* monoclinic hafnium dioxide (P2<sub>1</sub>/c), (C<sub>O</sub>–S<sub>O</sub>) defect complex, charge +2, on the O site with 3 Hf at 2.04 to 2.14 Å, atom: C with 1 O at 1.53 Å, 1 S at 1.84 Å and 2 Hf at 2.16 to 2.30 Å, part of the defect: r2SCAN ΔSCF (remark: such values missed their lab check) core-level C 1s binding-energy shift (relative to interstitial C at charge +4) -7.09 eV, initial-state part of the C 1s shift (relative to interstitial C at charge +4) -5.95 eV, final-state (screening) part of the C 1s shift (relative to interstitial C at charge +4) -1.14 eV
* am-Ta<sub>2</sub>O<sub>5</sub> with a surface OH concentration of 4.7 per nm², C atom (in C6H19N3OTa; bonded to 3 H and N; one of 6 alike) of the adsorbed product of the step O-Ta(NMe2)4* + H2O → O-Ta(NMe2)3(OH)* + HNMe2 (earlier: Ta(NMe2)5 binds at O-H and loses NMe2 as HNMe2), at a coverage of 0.79/nm²: HSE06 ΔSCF on r2SCAN+rVV10 geometries (remark: not checked against measurements; one small patch, and a learned potential made the glass; the surface is metastable, as it has a lower form; the product may have lower forms) core-level C 1s binding-energy shift (relative to C bonded to 3 H and N in gaseous Ta(NMe2)5) -0.36 eV
* monoclinic zirconium oxide, (C<sub>O</sub>–Ga<sub>Zr</sub>) defect complex, charge -3, on the O site with 4 Zr at 2.15 to 2.27 Å, atom: C with 1 Ga at 1.95 Å and 3 Zr at 2.18 to 2.21 Å, part of the defect: r2SCAN ΔSCF (remark: such values missed their lab check; less sure, as charge may have moved towards the hole) core-level C 1s binding-energy shift (relative to interstitial C at charge +4) -11.79 eV, final-state (screening) part of the C 1s shift (relative to interstitial C at charge +4) -1.67 eV
* hydrogen-passivated Si(100)-2×1 surface with a single H on every dimer atom, C atom (in C7H9Mn; bonded to 2 H and 2 C) of the adsorbed product of the step Si-H* + Mn(EtCp)2 → Si-Mn(EtCp)* + EtCpH, at a coverage of 0.85/nm²: PBEsol ΔSCF on r2SCAN+rVV10 geometries (remark: not checked against measurements; the free molecule's spin state is unsure; the product may have lower forms) core-level C 1s binding-energy shift (relative to C bonded to 4 H in gaseous CH4) -0.82 eV
* α-cristobalite SiO2(101) with 4.9 single silanols per nm², C atom (in CHCuO2; bonded to H, 2 O and Cu) of the adsorbed product of the step O-Cu(hfac)* + HCOOH → O-Cu(O2CH)* + Hhfac (earlier: Cu(hfac)2 binds at O-H and loses hfac as Hhfac), coverage 0.61 per nm²: HSE06 ΔSCF on r2SCAN+rVV10 geometries (remark: not checked against measurements; the product may have lower forms; less sure, as electrons probably drifted into a level that the hole pulls down) core-level C 1s binding-energy shift (relative to C bonded to H and 2 O in gaseous HCOOH) -1.12 eV
* hydroxylated α-Al<sub>2</sub>O<sub>3</sub> (0001) facet with bridge-bonded OH at a surface concentration of 15.3/nm², C atom (in a molecule with no bond to the surface; bonded to 2 H, O and C; one of 4 alike) of intact adsorbed Si(OEt)4, at a coverage of 0.73/nm²: r2SCAN ΔSCF on r2SCAN+rVV10 geometries (remark: not checked against measurements) core-level C 1s binding-energy shift (relative to C bonded to 2 H, O and C in gaseous Si(OEt)4) -0.85 eV, initial-state part of the C 1s shift (relative to C bonded to 2 H, O and C in gaseous Si(OEt)4) -0.01 eV, final-state (screening) part of the C 1s shift (relative to C bonded to 2 H, O and C in gaseous Si(OEt)4) -0.84 eV
* NH<sub>2</sub>- and NH-covered beta-phase Si<sub>3</sub>N<sub>4</sub>(0001) (6.0 and 6.0 per nm², respectively), C atom (in C5H13O2Si; bonded to 3 H and O; 3.2 Å above the adsorbate-free surface's top heavy atom) of the adsorbed product of the step N-H* + Si(nPr)(OMe)3 → N-Si(nPr)(OMe)2* + MeOH, at a coverage of 0.67/nm²: r2SCAN ΔSCF on r2SCAN+rVV10 geometries (remark: not checked against measurements; the product may have lower forms) core-level C 1s binding-energy shift (relative to C bonded to 3 H and O in gaseous Si(nPr)(OMe)3, a mean over 3 such atoms) -0.97 eV, initial-state part of the C 1s shift (relative to C bonded to 3 H and O in gaseous Si(nPr)(OMe)3, a mean over 3 such atoms) -0.09 eV, final-state (screening) part of the C 1s shift (relative to C bonded to 3 H and O in gaseous Si(nPr)(OMe)3, a mean over 3 such atoms) -0.88 eV
* bare 4H-SiC(11-20), C atom (bonded to H and 2 C, and to Si of the surface; one of 2 alike) of intact adsorbed aniline, coverage 0.93 per nm²: PBEsol ΔSCF on r2SCAN+rVV10 geometries (remark: not checked against measurements) core-level C 1s binding-energy shift (relative to C bonded to H and 2 C in gaseous aniline, a mean over 2 such atoms) -0.29 eV
* SiO<sub>2</sub> on the {0001} faces of 4H-SiC (structural model 4), C atom (bonded to 1 C at 1.61 Å and 3 Si at 1.89 to 1.94 Å; 1.3 Å from the defect's centre; 1.2 Å into the 4H-SiC from the interface at the Si face (0001) of 4H-SiC) at a regular C-C bond with added 2 H (charge 0; 0.6 Å into the 4H-SiC from the interface at the Si face (0001) of 4H-SiC) in a stack: PBEsol ΔSCF on HSE06 geometries (remark: atoms' shifts narrowly missed their lab check; one small model of the interface; the named bond stays whole, and another breaks) core-level C 1s binding-energy shift (relative to the same atom without the defect) -0.02 eV, initial-state part of the C 1s shift (relative to the same atom without the defect) -0.10 eV, final-state (screening) part of the C 1s shift (relative to the same atom without the defect) 0.08 eV
* hydroxylated (0001) slab of wurtzite ZnO (bridging OH: 5.6 nm⁻²), C atom (in C2H5OZn; bonded to 3 H and C) of the adsorbed product of the step O-ZnEt* + H2O2 → O-Zn(OEt)* + H2O (earlier: ZnEt2 binds at O-H and loses Et as C2H6), at a coverage of 0.92/nm²: HSE06 ΔSCF on r2SCAN+rVV10 geometries (remark: not checked against measurements; the slab has an unscreened polarization field; the product may have lower forms) core-level C 1s binding-energy shift (relative to C bonded to 3 H and C in gaseous ZnEt2) -2.14 eV
* hydroxylated β-Ga2O3(010), with 5.8 terminal OH and 5.8 bridging OH per nm², C atom (in C2H6Al; bonded to 3 H and Al; C-Al 2.00 Å) of the adsorbed product of the step O-H* + AlMe3 → O-AlMe2* + CH4, coverage 0.73 per nm²: PBEsol ΔSCF on r2SCAN+rVV10 geometries (remark: not checked against measurements; the product may have lower forms) core-level C 1s binding-energy shift (relative to C bonded to 3 H and Al in gaseous AlMe3) -1.83 eV
* AlN(10-10) (clean surface), C atom (bonded to 3 H and Pt; C-Pt 2.05 Å; one of 2 alike) of adsorbed Pt(MeCp)Me3 (with a ligand detached from its metal), at a coverage of 1.08/nm²: HSE06 ΔSCF on r2SCAN+rVV10 geometries (remark: not checked against measurements; partly dissociated, with a bond stretched by over 18%) core-level C 1s binding-energy shift (relative to C bonded to 3 H and Pt in gaseous Pt(MeCp)Me3) -0.22 eV